Computed values

* rhombohedral GeBi₂Te₄ in R3m, rhombohedral: MS2 harmonic average of the effective mass of holes over crystal directions 0.182 m₀